Simulation summary

BiVSe4 (P-6m2)
functional: PW91
net moment: 0.16 μB/atom

Cu2CoSnSe4 (C2), biaxially strained by +2% in the (001) plane
functional: PBEsol
net moment: 0.00 μB/atom

Co3Pd (Imm2), AFM stacking of FM (100) layers
functional: PBE
net moment: 0.00 μB/atom

AgCoVF6 (Cmm2)
functional: r²SCAN
net moment: 0.00 μB/atom

La2NiVO6 (P4/mmm)
functional: PBEsol
remark: doubtful
net moment: 0.22 μB/atom

HfTi2TaO8 (Pm), in the unit cell of HfTi2VO8
functional: PBEsol
net moment: 0.06 μB/atom

NiCo2CuAl2 (P-4m2)
functional: PBEsol
net moment: 0.50 μB/atom

SbCoO3 (Pnma)
functional: PBE+U
net moment: 0.00 μB/atom